{"formula": "MnNiRb₂Cl₆", "sg": "P4/mmm", "xc": "r2SCAN+U+rVV10, Reuss's bound at 300 K", "Reuss-averaged bulk modulus at 300 K from r2SCAN with a Hubbard U correction [GPa]": 39}
{"formula": "Al₃FeO₆", "sg": "R3", "xc": "r2SCAN+U, Reuss's bound at 300 K", "Reuss-averaged bulk modulus at 300 K from r2SCAN with a Hubbard U correction [GPa]": 235}
{"formula": "MoNaCs₂F₆", "sg": "Fm-3m", "xc": "r2SCAN+U, Reuss's bound at 300 K", "Reuss-averaged bulk modulus at 300 K from r2SCAN with a Hubbard U correction [GPa]": 36}
{"formula": "CrAl₃O₆", "sg": "R3", "xc": "r2SCAN+U, Reuss's bound at 300 K", "Reuss-averaged bulk modulus at 300 K from r2SCAN with a Hubbard U correction [GPa]": 241}